DFT results

With GGA-PBEsol, we obtain for TaWGeSi3 (P4mm) a density of states within about 0.4 eV of the Fermi level of 0.239 states/eV per atom.
With r2SCAN meta-GGA, we obtain for a thallium substitutional on indium (Tl_In) in rhombohedral InCrO2 (R-3m, #166) (1-in-7 replacement) a density of states within about 0.4 eV of the Fermi level of 0.214 states/eV per atom, a spin polarisation near the Fermi level of 62.58 %, a net spin moment of the cell of 20.47 μB and a largest spin moment on one atom of 2.865 μB.
With GGA-PBEsol, we obtain for triclinic Y2Sc2Ag7Hg (P1, #1) a density of states within about 0.4 eV of the Fermi level of 0.374 states/eV per atom.
With HSE06 hybrid DFT, we obtain for an antimony substitutional on germanium (Sb_Ge) (site 4 of 5) in monoclinic Ge5Si3C6 (Cm, #8) (1-in-15 replacement) a density of states within about 0.4 eV of the Fermi level of 0.121 states/eV per atom.
Calculations on a hafnium substitutional on tantalum (Hf_Ta) in orthorhombic TaIrSi (Pnma, #62) (x_Hf = 12.5%) with r2SCAN meta-GGA yield a density of states within about 0.4 eV of the Fermi level of 0.313 states/eV per atom.
Calculations on an iron substitutional on ruthenium (Fe_Ru) in tetragonal Ru2Ni3PtAl6 (P4/mmm, #123) (1-in-8 replacement) with r²SCAN+SOC yield a density of states within about 0.4 eV of the Fermi level of 0.381 states/eV per atom.
Calculations on orthorhombic Sc6IrAg5 (Cmmm, #65) with GGA-PBEsol yield a density of states within about 0.4 eV of the Fermi level of 0.825 states/eV per atom, a shear modulus (Hill average) of 34.45 GPa, a Young's modulus (Hill average) of 92.83 GPa, a Poisson's ratio (Hill average) of 0.347, a longitudinal speed of sound in a polycrystal of 4.466 km/s and a transverse speed of sound in a polycrystal of 2.160 km/s.
With r²SCAN-L, we obtain for a sodium substitutional on strontium (Na_Sr) (site 2 of 3) in trigonal Sr3Mn2FeO9 (P3m1, #156) (1-in-9 replacement) a density of states within about 0.4 eV of the Fermi level of 0.208 states/eV per atom, a spin polarisation near the Fermi level of 32.81 %, a net spin moment of the cell of 11 μB and a largest spin moment on one atom of 2.844 μB.